Computed values

RuAuBi2O6 (R3, No. 146)
functional: PBEsol
remark: doubtful: the cell is unstable against strain in DFT
elastic constant C11: 109.2 GPa
elastic constant C12: 224.8 GPa
elastic constant C13: 60.89 GPa
elastic constant C33: 68.39 GPa
elastic constant C44: 23.94 GPa

VNb (P4/nmm, No. 129)
functional: MACE-MPA-0 (machine-learned potential)
elastic constant C11: 231.9 GPa
elastic constant C12: 135.2 GPa
elastic constant C13: 112.9 GPa
elastic constant C33: 237.9 GPa
elastic constant C44: -5.99 GPa

TiMoSi (P4/nmm, No. 129)
functional: PET-OMat-S (machine-learned potential)
remark: doubtful: the cell is unstable against strain in DFT
elastic constant C11: 200.7 GPa
elastic constant C12: 221.3 GPa
elastic constant C13: 86.90 GPa
elastic constant C33: 365.7 GPa
elastic constant C44: 61.54 GPa

ZnSc2GeO6 (P-3m1, No. 164)
functional: MACE-MPA-0+D3(BJ) (machine-learned potential)
elastic constant C11: 161.1 GPa
elastic constant C12: 117.1 GPa
elastic constant C13: 39.53 GPa
elastic constant C33: 74.48 GPa
elastic constant C44: -9.85 GPa

K2PbZnF6 (Fm-3m, No. 225)
functional: PBEsol
remark: doubtful: the cell is unstable against strain in DFT
elastic constant C11: 110.9 GPa
elastic constant C12: 33.18 GPa
elastic constant C44: -42.42 GPa

LuAl2Ga2N5 (R3m, No. 160)
functional: PBEsol
remark: doubtful: the cell is unstable against strain in DFT
elastic constant C11: 297.7 GPa
elastic constant C12: 121.7 GPa
elastic constant C13: 84.55 GPa
elastic constant C33: 373.2 GPa
elastic constant C44: -20.25 GPa

Na2MgSiSe4 (I-42m, No. 121)
functional: MACE-MPA-0 (machine-learned potential)
elastic constant C11: 31.08 GPa
elastic constant C12: 27.33 GPa
elastic constant C13: 14.34 GPa
elastic constant C33: 87.81 GPa
elastic constant C44: 0.09 GPa

RuPt2 (I4/mmm, No. 139)
functional: PBEsol
remark: doubtful: the cell is unstable against strain in DFT
elastic constant C11: 281.2 GPa
elastic constant C12: 366.9 GPa
elastic constant C13: 197.1 GPa
elastic constant C33: 590.7 GPa
elastic constant C44: 177.2 GPa

Al7NAs6 (R3m, No. 160)
functional: PET-OMat-S (machine-learned potential)
elastic constant C11: -628.5 GPa
elastic constant C12: 802.0 GPa
elastic constant C13: 37.07 GPa
elastic constant C33: 157.7 GPa
elastic constant C44: -43.53 GPa

Y2Ni6B (Fm-3m)
functional: PBEsol
remark: doubtful: the cell is unstable against strain in DFT
elastic constant C11: 204.5 GPa
elastic constant C12: 129.9 GPa
elastic constant C44: -28.93 GPa

K2CdSnBi2 (P3m1)
functional: PBEsol
elastic constant C11: 36.61 GPa
elastic constant C12: 18.89 GPa
elastic constant C13: 8.71 GPa
elastic constant C33: 23.48 GPa
elastic constant C44: -0.42 GPa

SrSnN2 (I-42d, No. 122)
functional: PET-OMat-S+D3(BJ) (machine-learned potential)
remark: doubtful: the cell is unstable against strain in DFT
elastic constant C11: 223.9 GPa
elastic constant C12: 59.15 GPa
elastic constant C13: 70.34 GPa
elastic constant C33: 71.71 GPa
elastic constant C44: 46.79 GPa